Simulation summary

| Crystal | Space group | Method | Result | measured |
|---|---|---|---|---|
| Ce2Mn2Cu6Zn9 | R-3m | r2SCAN meta-GGA | density 7.79 g/cm³; cohesive energy 2.89 eV/atom; states at Fermi level 0.53 per eV per atom | - |
| NaGeTaO5 | C2/c | DFT (PBE) | density 5.52 g/cm³; energy above competing phases -24 meV/atom; cohesive energy 5.85 eV/atom | - |
| SrF2 | Pnma | r2SCAN+rVV10 | density 4.82 g/cm³; energy above competing phases 15 meV/atom; cohesive energy 5.51 eV/atom | SrF2 (Fm-3m): density 4.24 g/cm³ (theoretical full density), cohesive energy 5.3 eV per atom |
| In3GaS4 | Cm | r2SCAN meta-GGA | density 4.30 g/cm³; energy above competing phases 13 meV/atom; cohesive energy 3.44 eV/atom | - |
| vacancy-ordered double perovskite Cs2PdI6 | - | r2SCAN+rVV10 | density 5.24 g/cm³; energy above competing phases -29 meV/atom; cohesive energy 2.58 eV/atom | - |
| Sb2O2S | Pmmn | r2SCAN+D4 | density 4.41 g/cm³; energy above competing phases 93 meV/atom | - |
| AgTa2F12 | P-1 | r2SCAN+rVV10 | density 5.54 g/cm³; energy above competing phases -9 meV/atom; cohesive energy 5.10 eV/atom | - |
| OsPtBe2 | Fm-3m | DFT (PBE) | density 14.94 g/cm³; cohesive energy 5.69 eV/atom; states at Fermi level 0.72 per eV per atom | - |
| Na<sub>2</sub>VO<sub>2</sub> | No. 12 | r2SCAN meta-GGA | density 3.10 g/cm³; cohesive energy 4.34 eV/atom; states at Fermi level 0.353 per eV per atom | - |
| BaFe<sub>2</sub>OSe<sub>2</sub> | No. 59 | r2SCAN meta-GGA | density 5.16 g/cm³; energy above competing phases 25 meV/atom; cohesive energy 4.61 eV/atom | - |
| Ba<sub>3</sub>Ho<sub>4</sub>O<sub>9</sub> | No. 155 | DFT (PBEsol) | density 7.67 g/cm³ | - |
| Bi3Ni2TaO9 | P-3m1 | r2SCAN+U | density 9.43 g/cm³; energy above competing phases 206 meV/atom | - |
| Rb<sub>3</sub>Ag<sub>3</sub>Sb<sub>2</sub> | No. 166 | r2SCAN meta-GGA | density 5.02 g/cm³; energy above competing phases -30 meV/atom; cohesive energy 2.41 eV/atom | - |
| γ-Mo<sub>4</sub>O<sub>11</sub> | No. 62 | r2SCAN+U | density 4.02 g/cm³; states at Fermi level 0.18 per eV per atom | - |
| NdTl | Pm-3m | r2SCAN meta-GGA | density 9.86 g/cm³; energy above competing phases -17 meV/atom; states at Fermi level 0.61 per eV per atom | - |
| Cr<sub>4</sub>ZnSb<sub>4</sub>Te | No. 156 | r2SCAN meta-GGA | density 6.56 g/cm³; energy above competing phases 33 meV/atom; cohesive energy 2.99 eV/atom; states at Fermi level 0.37 per eV per atom | - |